Calculated properties

formula & system & theory & remark & net s spin on the atom (in its PAW sphere) [electrons] & net p spin on the atom (in its PAW sphere) [electrons] & net d spin on the atom (in its PAW sphere) [electrons] \\
\hline
amorphous InGaZnO4 of low density (4.75 g/cm³) & In atom (neighbours O at 2.06, 2.12, 2.14 and 2.16 Å; nearest metal Zn at 2.89 Å; 1.74 Å from the defect) with the most spin in its sphere at an O vacancy (charge +1; the missing O was bonded to 1 In, 1 Ga and 1 Zn; nearest metals In at 1.7 Å, Zn at 1.9 Å, Ga at 2.7 Å, Zn at 2.9 Å and Zn at 3.6 Å) & r2SCAN meta-GGA & a learned potential made the glass; this form is never the stable one in HSE06 & 0.070 & 0.067 & 0.015 \\